First-principles data

compound & system & functional & remark & I-H bond length in the transition state (breaking bond) [Å] & ν$_{imag}$ of the transition state (magnitude, slab frozen) [1/cm] & Q$_{ads}$^TS (Bader, net) [e] & ZPVE correction to the forward barrier height [eV] \\
\hline
reaction HI* → H* + I* on Ir(111) precovered with 1.9 hfac per nm² & 1.61 nm² cell, hfac: hexafluoroacetylacetonate & rev-vdW-DF2 & the saddle is mainly another motion than the bond's breaking & 1.68 & 300 & 0.30 & -0.04 \\